With r²SCAN, we obtain for YSc2MgGa4 (R-3m) an average Bader charge of Y of 1.45 e, an average Bader charge of Sc of 1.40 e, an average Bader charge of Mg of 1.54 e and an average Bader charge of Ga of -1.45 e.
Calculations on monoclinic Eu2Mo3O12 with r²SCAN yield an average Bader charge of Eu of 2.23 e, an average Bader charge of Mo of 2.77 e and an average Bader charge of O of -1.06 e.
Calculations on Mg2FeO4 (Fd-3m, cubic) with r²SCAN+U yield an average Bader charge of Mg of 1.75 e, an average Bader charge of Fe of 1.89 e and an average Bader charge of O of -1.35 e.
With r²SCAN, we obtain for Mn2CoPtN (P4/mmm, tetragonal) an average Bader charge of Mn of 1.11 e, an average Bader charge of Co of 0.59 e, an average Bader charge of Pt of -1.30 e and an average Bader charge of N of -1.51 e.
With r²SCAN, we obtain for La2CuZn (P4/mmm, tetragonal) an average Bader charge of La of 1.17 e, an average Bader charge of Cu of -1.23 e and an average Bader charge of Zn of -1.11 e.
With r²SCAN+rVV10, we obtain for C16H28N2O5 (P1) an average Bader charge of C of 0.40 e, an average Bader charge of H of 0.08 e, an average Bader charge of O of -1.20 e and an average Bader charge of N of -1.29 e.
Calculations on Fe7(AsO4)6 (P-1) with r²SCAN+U yield an average Bader charge of Fe of 1.81 e, an average Bader charge of As of 2.87 e and an average Bader charge of O of -1.25 e.
Calculations on ZnBeTe2 (Cm) with r²SCAN+rVV10 yield an average Bader charge of Zn of 0.58 e, an average Bader charge of Be of 1.55 e and an average Bader charge of Te of -1.06 e.
With r²SCAN, we obtain for LaNiPdGa (P-6m2, hexagonal) an average Bader charge of La of 1.49 e, an average Bader charge of Ni of -0.55 e, an average Bader charge of Pd of -0.94 e and an average Bader charge of Ga of 0.00 e.
Calculations on Y2CuN (Cmcm, orthorhombic) with r²SCAN yield an average Bader charge of Y of 1.65 e, an average Bader charge of Cu of -1.30 e and an average Bader charge of N of -2.01 e.
Calculations on RbBiSeS (R3m, rhombohedral) with r²SCAN+rVV10 yield an average Bader charge of Rb of 0.79 e, an average Bader charge of Bi of 1.29 e, an average Bader charge of Se of -0.98 e and an average Bader charge of S of -1.09 e.
Calculations on K2SnS6O21 (P-3, trigonal) with r²SCAN yield an average Bader charge of K of 0.93 e, an average Bader charge of Sn of 2.73 e, an average Bader charge of S of 3.97 e and an average Bader charge of O of -1.35 e.
Calculations on Y3Hf3CoTe2 (P-62m, hexagonal) with r²SCAN yield an average Bader charge of Y of 1.44 e, an average Bader charge of Hf of 0.48 e, an average Bader charge of Co of -2.36 e and an average Bader charge of Te of -1.69 e.
Calculations on CaLaAsS (R3m, rhombohedral) with r²SCAN+rVV10 yield an average Bader charge of Ca of 1.48 e, an average Bader charge of La of 1.75 e, an average Bader charge of As of -1.77 e and an average Bader charge of S of -1.46 e.
With r²SCAN+rVV10, we obtain for C14H14Fe2O8Se (P-1, triclinic) an average Bader charge of Fe of 0.81 e, an average Bader charge of H of 0.04 e, an average Bader charge of C of 0.53 e, an average Bader charge of O of -1.18 e and an average Bader charge of Se of -0.10 e.
With r²SCAN+rVV10, we obtain for AuSb4Te7 (P-3m1, trigonal) an average Bader charge of Au of -0.18 e, an average Bader charge of Sb of 0.57 e and an average Bader charge of Te of -0.30 e.
Calculations on Rh3InAl2 (P4/mmm, tetragonal) with r²SCAN yield an average Bader charge of Rh of -1.59 e, an average Bader charge of In of 0.61 e and an average Bader charge of Al of 2.08 e.
Calculations on CsTmZnS3 (Cmcm, orthorhombic) with r²SCAN+rVV10 yield an average Bader charge of Cs of 0.83 e, an average Bader charge of Tm of 1.98 e, an average Bader charge of Zn of 0.86 e and an average Bader charge of S of -1.22 e.
Calculations on RaUS3 (Pnma) with r²SCAN+rVV10 yield an average Bader charge of Ra of 1.57 e, an average Bader charge of U of 2.12 e and an average Bader charge of S of -1.23 e.
With r²SCAN, we obtain for In2Sn (C2/m) an average Bader charge of In of 0.09 e and an average Bader charge of Sn of -0.17 e.
Calculations on Cs8At3Br4 (C2/m) with r²SCAN+rVV10 yield an average Bader charge of Cs of 0.78 e, an average Bader charge of At of -0.80 e and an average Bader charge of Br of -0.86 e.
Calculations on Zr3Ti (Cmcm, orthorhombic) with r²SCAN yield an average Bader charge of Zr of -0.09 e and an average Bader charge of Ti of 0.27 e.
With r²SCAN, we obtain for Hf2Rh3Zn (P-3m1, trigonal) an average Bader charge of Hf of 1.71 e, an average Bader charge of Rh of -1.22 e and an average Bader charge of Zn of 0.23 e.
Calculations on Ca2CoNi2As3 (Immm, orthorhombic) with r²SCAN yield an average Bader charge of Ca of 1.41 e, an average Bader charge of Co of 0.00 e, an average Bader charge of Ni of -0.20 e and an average Bader charge of As of -0.80 e.
Calculations on C6H4Br2S3 (P21/c) with r²SCAN+rVV10 yield an average Bader charge of C of -0.15 e, an average Bader charge of H of 0.07 e, an average Bader charge of S of 0.22 e and an average Bader charge of Br of -0.01 e.
With r²SCAN, we obtain for BaCaAl4O8 (Imm2, orthorhombic) an average Bader charge of Ba of 1.64 e, an average Bader charge of Ca of 1.64 e, an average Bader charge of Al of 2.56 e and an average Bader charge of O of -1.69 e.
With r²SCAN+rVV10, we obtain for Ba4RhI3 (P2/c) an average Bader charge of Ba of 1.17 e, an average Bader charge of Rh of -2.08 e and an average Bader charge of I of -0.87 e.
Calculations on Na2LiGaAs2 (Cmce, orthorhombic) with r²SCAN yield an average Bader charge of Na of 0.83 e, an average Bader charge of Li of 0.86 e, an average Bader charge of Ga of 0.53 e and an average Bader charge of As of -1.53 e.
Calculations on Ni6Ge2B (P-62m, hexagonal) with r²SCAN yield an average Bader charge of Ni of 0.01 e, an average Bader charge of Ge of 0.08 e and an average Bader charge of B of -0.24 e.
With r²SCAN+U, we obtain for SrLaMnFeO6 (Cm, monoclinic) an average Bader charge of Sr of 1.62 e, an average Bader charge of La of 2.17 e, an average Bader charge of Mn of 1.99 e, an average Bader charge of Fe of 1.93 e and an average Bader charge of O of -1.28 e.
With r²SCAN, we obtain for KScP2O7 (P2_1/c, monoclinic) an average Bader charge of K of 0.90 e, an average Bader charge of Sc of 2.22 e, an average Bader charge of P of 3.89 e and an average Bader charge of O of -1.56 e.
With r²SCAN, we obtain for La2InRhO6 (P2_1/c, monoclinic) an average Bader charge of La of 2.15 e, an average Bader charge of In of 1.93 e, an average Bader charge of Rh of 1.34 e and an average Bader charge of O of -1.26 e.